| Formula | Symmetry | Theory | Result |
|---|---|---|---|
| monoclinic Cs2Pt(CO3)2 | #12 | r²SCAN | 5p orbital population per Cs atom (occupied states) 6.0; occupied Cs 5p band center relative to the valence band maximum -7.51 eV; 5d orbital population per Pt atom (occupied states) 8.4; occupied Pt 5d band center relative to the valence band maximum -1.77 eV; 2p orbital population per C atom (occupied states) 1.4; occupied C 2p band center relative to the valence band maximum -7.25 eV |
| orthorhombic CoCr2SeS3 | #44 | r²SCAN | 3p orbital population per S atom (occupied states) 4.8; occupied S 3p band center relative to the valence band maximum -3.50 eV |